First-principles data

Mn6BSi2 (P-62m) / DFT (PBEsol) / energy of formation: -0.39 eV per atom
LaCsTe<sub>2</sub> (#160), (11-20) facet, 7.0 Å slab / PBEsol+D3(BJ) / ionization potential: 3.72 eV
gamma-CuTi-type AgTi, hafnium replacing titanium (HfTi), 1 out of 16 / HSE06 hybrid DFT / substitution energy: 0.10 eV
AgRuTi<sub>4</sub> (#123), (110) facet, 6.4 Å slab / HSEsol / work function: 4.20 eV
Sc3PdO (I4/mcm), (100) surface, 12.1 Å film / r2SCAN meta-GGA / mean distance to the nearest neighbour: 2.296 Å / distance between the film's outermost nuclei: 11.22 Å / shortest distance between two atoms: 2.155 Å
Au<sub>6</sub>La (#15), (010) facet, 7.8 Å slab / DFT (PBEsol) / surface energy: 1.07 J/m²
Ga<sub>2</sub>Cu<sub>2</sub>SeTe<sub>3</sub> (#5), neutral gallium-on-copper antisite defect (GaCu), 32-atom supercell, referenced to the pure elements / DFT (PBEsol) (remark: doubtful) / defect formation energy: 1.30 eV
CaV2O5 (Cmcm) / r2SCAN+D3(BJ) / net moment: 0.25 μB per atom
Y<sub>2</sub>CaTe<sub>3</sub> (#164) / vdW-DF2 / density of states within about 0.2 eV of the Fermi level: 0.402 states/eV per atom
InTi<sub>2</sub>N MAX phase, tin replacing indium (SnIn), 1 out of 8 / PET-OMAD-S (machine-learned potential) / substitution energy: -0.14 eV
BiCs<sub>2</sub>Cl<sub>5</sub> (#107) / r2SCAN meta-GGA / lattice constant a: 7.958 Å / lattice constant c: 9.339 Å
Pd<sub>5</sub>TiSi (#123), neutral palladium-on-titanium antisite defect (PdTi), cell size N<sub>atoms</sub> = 28 / r2SCAN meta-GGA / density of states within about 0.4 eV of the Fermi level: 0.337 states/eV per atom